DFT results

## an extra Mn atom in amorphous Si2N2O, Fermi level at mid-gap
DD-PBE0 on r2SCAN geometries results
remark: not checked against measurements; a learned potential made the glass; no lower charge was tried; the guest binds to a flaw of the glass in some cells; this method may prefer other sites
thermodynamically stable charge state: 0.00 e

## zinc interstitial in amorphous Zr2Al2O7, Fermi level at mid-gap
r2SCAN results
remark: not checked against measurements; a learned potential made the glass
thermodynamically stable charge state: 2 e

## sodium interstitial in amorphous Sc2O3, Fermi level at mid-gap
r2SCAN results
remark: not checked against measurements; a learned potential made the glass
thermodynamically stable charge state: 1 e

## GaAs (space group F-43m), As vacancy at the As core of the Frank partial of vacancy type, Burgers vector 1/3⟨111⟩, line along ⟨110⟩, fault plane (111), lowest core structure found, one defect per 16.0 Å of line
HSE06 on r2SCAN geometries results
remark: not checked against measurements
most stable charge state at the dislocation core with the Fermi level at mid-gap: 1 e
most stable charge state in the bulk with the Fermi level at mid-gap: 1 e
bulk defect level (+3/+1) above E_v: 0.08 eV
bulk defect level (+1/-1) above E_v: 0.80 eV
bulk defect level (-1/-3) above E_v: 1.13 eV

## elemental silicon (space group Fd-3m, #227), As_Si at the vacancy-type Frank partial, Burgers vector 1/3⟨111⟩, line along ⟨110⟩, fault plane (111), core structure: 5/7 ring, with every atom fourfold, one defect per 15.4 Å of line
HSE06 on r2SCAN geometries results
remark: not checked against measurements
most stable charge state at the dislocation core with the Fermi level at mid-gap: 1 e
most stable charge state in the bulk with the Fermi level at mid-gap: 1 e

## an extra Cr atom in hydrogenated amorphous silicon nitride (SiN:H) with 20% H, Fermi level at mid-gap
r2SCAN results
remark: not checked against measurements; the glass is a bond-switching model; no lower charge was tried; the guest binds to a flaw of the glass in some cells
thermodynamically stable charge state: 0.00 e

## tin interstitial in amorphous Ta2O5, Fermi level at mid-gap
r2SCAN+rVV10 on r2SCAN geometries results
remark: not checked against measurements; a learned potential made the glass
thermodynamically stable charge state: 2 e

## an extra Ca atom in amorphous La2Si2O7, Fermi level at mid-gap
HSE06 on r2SCAN geometries results
remark: not checked against measurements; a learned potential made the glass
thermodynamically stable charge state: 2 e

## additional calcium atom in an amorphous Si-rich SiN:H matrix with 13 atomic percent hydrogen, Fermi level at mid-gap
PBEsol on r2SCAN geometries results
remark: not checked against measurements; the glass is a bond-switching model; no lower charge was tried
thermodynamically stable charge state: 0.00 e

## GaP (space group F-43m), Ga vacancy at the P core of the 30° Shockley partial, Burgers vector 1/6⟨112⟩, line along ⟨110⟩, glide plane (111), core structure: glide set, with its core atoms paired along the line, one defect per 15.4 Å of line
HSE06 on r2SCAN geometries results
remark: not checked against measurements; a neighbour fills the vacancy at the core or in the bulk
most stable charge state at the dislocation core with the Fermi level at mid-gap: -1 e
most stable charge state in the bulk with the Fermi level at mid-gap: -2 e
bulk defect level (+3/+1) above E_v: 0.37 eV
bulk defect level (+1/-2) above E_v: 1.01 eV
bulk defect level (-2/-3) above E_v: 1.12 eV

## cobalt interstitial in amorphous Al2SiO5, Fermi level at mid-gap
r2SCAN results
remark: not checked against measurements; a learned potential made the glass
thermodynamically stable charge state: 2 e

## an extra Ag atom in phosphosilicate glass with one P to eight Si, Fermi level at mid-gap
r2SCAN results
remark: not checked against measurements; the glass is a bond-switching model
thermodynamically stable charge state: 1 e

## gallium interstitial in amorphous Ta3N5, Fermi level at mid-gap
r2SCAN+rVV10 on r2SCAN geometries results
remark: not checked against measurements; a learned potential made the glass
thermodynamically stable charge state: 3 e

## carborundum (space group F-43m, #216), Cu_Si substitutional defect at a 90° Shockley partial with C core, Burgers vector 1/6⟨112⟩, line along ⟨110⟩, glide plane (111), core structure: glide set, with the double-period reconstruction, one defect per 12.3 Å of line
HSE06 on r2SCAN geometries results
remark: not checked against measurements
most stable charge state at the dislocation core with the Fermi level at mid-gap: 0.00 e
most stable charge state in the bulk with the Fermi level at mid-gap: 0.00 e
(+1/0) transition level above the bulk valence band maximum for the defect at the dislocation core: 0.61 eV
(0/-1) transition level above the bulk valence band maximum for the defect at the dislocation core: 1.33 eV
bulk defect level (+1/0) above E_v: 0.16 eV
bulk defect level (0/-1) above E_v: 1.39 eV

## extra Mo atom in ordinary-density amorphous SiO2 built by bond switching, Fermi level at mid-gap
r2SCAN results
remark: not checked against measurements; the glass is a bond-switching model
thermodynamically stable charge state: 1 e

## an extra Fe atom in fluorosilicate glass (SiOF) with 7% F, Fermi level at mid-gap
PBEsol on r2SCAN geometries results
remark: not checked against measurements; the glass is a bond-switching model
thermodynamically stable charge state: 1 e